First-principles data

LaNp₃Rb₄Se₈ [No. 166] / r2SCAN+rVV10 / field gradient Vzz (La): 4.29 ×10²¹ V/m² / field gradient's asymmetry (La): 0.00 / quadrupole coupling size (La): 21.4 MHz / highest NQR line (La): 4.58 MHz
AlAuCaIn [No. 36] / r2SCAN meta-GGA / field gradient Vzz (Ca): 2.31 ×10²¹ V/m² / field gradient's asymmetry (Ca): 0.75 / quadrupole coupling size (Ca): 2.28 MHz / highest NQR line (Ca): 0.460 MHz / field gradient Vzz (In): -3.78 ×10²¹ V/m² / field gradient's asymmetry (In): 0.61
Sc2GaSi2 [P4/mbm] / r2SCAN meta-GGA / field gradient Vzz (Sc): 2.54 ×10²¹ V/m² / field gradient's asymmetry (Sc): 0.58 / quadrupole coupling size (Sc): 13.5 MHz / highest NQR line (Sc): 2.80 MHz / field gradient Vzz (Ga): -2.60 ×10²¹ V/m² / field gradient's asymmetry (Ga): 0.00
MnSiY [No. 62] / r2SCAN meta-GGA / field gradient Vzz (Y): -2.16 ×10²¹ V/m² / field gradient's asymmetry (Y): 0.47 / field gradient Vzz (Mn): 1.88 ×10²¹ V/m² / field gradient's asymmetry (Mn): 0.73 / quadrupole coupling size (Mn): 15.0 MHz / highest NQR line (Mn): 4.16 MHz